Within HSE06, Y replacing Hf in HfO2 in No. 29 (charge +1, spin 1, about C1 symmetry, nucleus: O with 2 Hf at 2.11 to 2.14 Å, 1 O at 2.32 Å and 1 Y at 2.37 Å, 4.39 Å from the atom with the most spin) (remark: a lower, rearranged state exists; the defect's images may have set the spin's place; the electron may be partly the host's own) is found to have a l = 1 component of the spin population in the atom's PAW sphere of 0.487 electrons.

Within HSE06, Cr replacing Al in sapphire (Al2O3) (charge -1, spin 2, about C1 symmetry, nucleus: O with 3 Al at 1.80 to 1.91 Å and 1 Cr at 2.02 Å, 2.02 Å from the atom with the most spin) is found to have a l = 1 component of the spin population in the atom's PAW sphere of 0.016 electrons.

Within HSE06, B replacing Al neighboring Mg replacing Al in 2H-AlN (charge 0, spin 1/2, about Cs symmetry, nucleus: N with 3 Al at 1.89 to 1.90 Å, with the most spin) is found to have a l = 1 component of the spin population in the atom's PAW sphere of 0.516 electrons.

Vanadium replacing Zr in baddeleyite (ZrO2) (charge 0, spin 1/2, about C1 symmetry, nucleus: O with 1 V at 1.87 Å and 2 Zr at 2.09 to 2.18 Å, 1.87 Å from the atom with the most spin) was studied in HSE06, where its l = 1 component of the spin population in the atom's PAW sphere equals 0.002 electrons.

La replacing Zr neighboring Ti replacing Hf in HfZrO4 in No. 7 (polar orthorhombic phase, Hf and Zr in alternate (001) planes, charge -2, spin 1/2, about C1 symmetry, nucleus: O with 1 Ti at 1.92 Å, 1 Hf at 2.03 Å and 1 La at 2.40 Å, 1.92 Å from the atom with the most spin) was studied in HSE06, where its l = 1 component of the spin population in the atom's PAW sphere equals -0.010 electrons.

N replacing O neighboring Sn replacing In in bixbyite In2O3 in No. 206 (charge +1, spin 1/2, on the In site with 6 O at a mean 2.18 Å, about C1 symmetry, nucleus: N with 1 Sn at 2.12 Å and 3 In at 2.17 to 2.51 Å, part of the defect and with the most spin) was studied in HSE06, where its l = 1 component of the spin population in the atom's PAW sphere equals 0.527 electrons.